Within DFT-LDA, Hf substituting for Ti (8-fold site) in Ti5NiSb3 (P63/mcm) (1 in 20) (remark: doubtful: it includes the strain energy of another functional's geometry) is found to have a substitution energy of 0.30 eV.